Simulation summary

formula & system & functional & remark & avg. tail tilt vs. surface normal [deg] \\
\hline
Si(111), with one OH on each top Si atom & ordered monolayer of the silanetriol C4H12O3Si (O-H* + R-Si(OH)3 → O-Si(OH)2R* + H2O, R = butyl), 2-molecule cell, 3.13 molecules/nm² & rev-vdW-DF2 & this kind of calculation missed its lab check; such tilts were far too large; the silanes aren't cross-linked & 20.5 \\
bare tetragonal SrTiO3(001), SrO-ended & ordered monolayer of the alcohol C8H18O (R-OH → RO* + H*, R = octyl, H* on a surface anion), 3-molecule cell, 4.95 molecules/nm² & rev-vdW-DF2 & this kind of calculation missed its lab check; such tilts were far too large & 32.3 \\
bare Cu(110) surface & ordered monolayer of the carboxylic acid C9H18O2 (R-COOH → RCOO* + ½ H2, R = octyl), 2-molecule cell, 4.46 molecules/nm² & rev-vdW-DF2 & this kind of calculation missed its lab check; such tilts were far too large & 34.5 \\
bare rutile GeO2(110) & ordered monolayer of the thiol C4H10S (R-SH → RS* + H*, R = butyl, H* on a surface anion), 3-molecule cell, 4.2 molecules/nm² & rev-vdW-DF2 & this kind of calculation missed its lab check; sensitive to the slab's thickness; such tilts were far too large; not every molecule is bonded to the surface; protons moved, so the layer isn't quite the equation's product & 36 \\
bare (10-10) surface of AlN & ordered monolayer of the sulfonic acid C4H10O3S (R-SO3H → RSO3* + H*, R = butyl, H* on a surface anion), 2-molecule cell, 4.32 molecules/nm² & rev-vdW-DF2 & this kind of calculation missed its lab check; such tilts were far too large & 23 \\
bare θ-TaN(0001), Ta termination & ordered monolayer of the carboxylic acid C5H10O2 (R-COOH → RCOO* + ½ H2, R = butyl), 2-molecule cell, 3.84 molecules/nm² & rev-vdW-DF2 & this kind of calculation missed its lab check; such tilts were far too large; a carboxylate has bent over, and binds through its carbon too & 47.5 \\
hydroxylated α-Al2O3(0001), with 15.3 bridging OH per nm² & ordered monolayer of the aminosilane C10H12F5NSi (O-H* + R-SiMe2(NMe2) → O-SiMe2R* + HNMe2, R = pentafluorophenyl), 2.56 molecules per nm², 2 per cell & rev-vdW-DF2 & this kind of calculation missed its lab check; such tilts were far too large & 34 \\
bare rutile SnO2(110) & ordered monolayer of the alcohol C4H10O (R-OH → RO* + H*, R = butyl, H* on a surface anion), 2-molecule cell, 3.11 molecules/nm² & rev-vdW-DF2 & this kind of calculation missed its lab check; sensitive to the slab's thickness; such tilts were far too large & 59.5 \\
bare Ni(111) surface & ordered monolayer of the alcohol C8H18O (R-OH → RO* + ½ H2, R = octyl), 2-molecule cell, 5.5 molecules/nm² & rev-vdW-DF2 & this kind of calculation missed its lab check; such tilts were far too large & 21.5 \\
bare (110) surface of NiAl & ordered monolayer of the carboxylic acid C19H38O2 (R-COOH → RCOO* + ½ H2, R = octadecyl), 2-molecule cell, 3.46 molecules/nm² & rev-vdW-DF2 & this kind of calculation missed its lab check; such tilts were far too large & 52 \\
bare Ir(111) surface & ordered monolayer of the alkyne C8H6 (R-C≡CH → RCC* + ½ H2, R = phenyl), 2-molecule cell, 5.24 molecules/nm² & rev-vdW-DF2 & this kind of calculation missed its lab check; such tilts were far too large & 15 \\
bare anatase TiO2(101) & ordered monolayer of the thiol C7H8S (R-SH → RS* + H*, R = benzyl, H* on a surface anion), 3.45 molecules per nm², 2 per cell & rev-vdW-DF2 & this kind of calculation missed its lab check; such tilts were far too large; protons moved, so the layer isn't quite the equation's product & 45.5 \\
bare Ag(111) surface & ordered monolayer of the alkyne C14H26 (R-C≡CH → RCC* + ½ H2, R = dodecyl), 2-molecule cell, 5.56 molecules/nm² & rev-vdW-DF2 & this kind of calculation missed its lab check; such tilts were far too large & 17 \\
clean (001) surface of monoclinic HfO2 & ordered monolayer of the phosphonic acid C6H2F5O3P (R-PO(OH)2 → RPO3H* + H*, R = pentafluorophenyl, H* on a surface anion), 2-molecule cell, 2.53 molecules/nm² & rev-vdW-DF2 & this kind of calculation missed its lab check; such tilts were far too large; protons moved, so the layer isn't quite the equation's product; includes a rearrangement of the surface & 27.5 \\
clean (001) surface of monoclinic ZrO2 & ordered monolayer of the sulfonic acid C4H10O3S (R-SO3H → RSO3* + H*, R = butyl, H* on a surface anion), 2-molecule cell, 2.48 molecules/nm² & rev-vdW-DF2 & this kind of calculation missed its lab check; such tilts were far too large; includes a rearrangement of the surface & 61.5 \\
bare Co(0001) surface & ordered monolayer of the thiol C11H22S (R-SH → RS* + ½ H2, R = undec-10-enyl), 2-molecule cell, 5.44 molecules/nm² & rev-vdW-DF2 & this kind of calculation missed its lab check; such tilts were far too large & 13 \\